Calculated properties

Formula & Space group & Case & Functional & Electronic DOS in a window of about ±0.2 eV centered on the Fermi energy [states/eV per atom] \\
\hline
Zr2Ga & I4/mcm & (100) surface, 6.6 Å film & optB88-vdW & 1.245 \\
TaSe2 & P63/mmc & sheet, 4 layers & r²SCAN+rVV10 & 0.769 \\